crystal  case  functional  remark  result
the reaction IrO(Me-amd)* → Ir(Me-amd)* + O* on Ir(111)  Me-amd: N,N'-dimethylacetamidinate  harmonic transition-state theory on rev-vdW-DF2  this method missed its lab check on barriers; the barrier may be far too high, as the path may not begin at the reactant's lowest pose  log10 of the forward rate constant in s⁻¹ (200 °C) 3.3; log10 of the forward rate constant in s⁻¹ (300 °C) 5.2; log10 of the forward rate constant in s⁻¹ (400 °C) 6.6; log10 of the backward rate constant in s⁻¹ (300 °C, per site at unit coverages) 6.2
elementary step Rh(cyclo[C(CHCH3)CHCHCHCH])(CHD)* → Rh(CHD)* + cyclo[C(CHCH3)CHCHCHCH]* over Rh(111)  chd: 1,3-cyclohexadiene  harmonic transition-state theory on r2SCAN+rVV10//rev-vdW-DF2  the same calculation in rev-vdW-DF2 missed its lab check on barriers; the barrier may be far too high, as the path may not begin at the reactant's lowest pose; the saddle is mainly another motion than the bond's breaking; the slab's lower magnetic state isn't used  log10 of the forward rate constant in s⁻¹ (200 °C) 6.7; log10 of the forward rate constant in s⁻¹ (300 °C) 7.8; log10 of the forward rate constant in s⁻¹ (400 °C) 8.6; log10 of the backward rate constant in s⁻¹ (300 °C, per site at unit coverages) 3.7
surface reaction W(CO)6_ads → W(CO)5_ads + CO_ads on tetragonal WSi2(112), Si termination  -  harmonic transition-state theory on RPBE//rev-vdW-DF2  the barrier may be far too high, as the path may not begin at the reactant's lowest pose; the reactant is unbound in this method, so this means little  log10 of the forward rate constant in s⁻¹ (200 °C) 6.6; log10 of the forward rate constant in s⁻¹ (300 °C) 7.5; log10 of the forward rate constant in s⁻¹ (400 °C) 8.2
dissociation of adsorbed Al(CH3CH(CH2)CH3)Cl into Al(CH3CH(CH2)CH3)* and Cl* on Al-terminated γ-TiAl(110)  -  harmonic transition-state theory on RPBE//rev-vdW-DF2  -  log10 of the forward rate constant in s⁻¹ (200 °C) 10.8; log10 of the forward rate constant in s⁻¹ (300 °C) 11.1; log10 of the forward rate constant in s⁻¹ (400 °C) 11.3; log10 of the backward rate constant in s⁻¹ (300 °C, per site at unit coverages) 11.6